Computed values

formula; functional; result
Cs2HgO2(001)/BaTe(100) interface; r2SCAN+rVV10; "W_sep 0.262 J m⁻²; minimum atom–atom distance between film and substrate 2.48 Å; interface dipole potential -1.56 eV"
CaWO4(101) grown on BAs(110); r2SCAN+rVV10 with HSE06 band edges; "valence band offset (CaWO4 relative to BAs) -3.17 eV; conduction band offset (CaWO4 relative to BAs) 0.656 eV"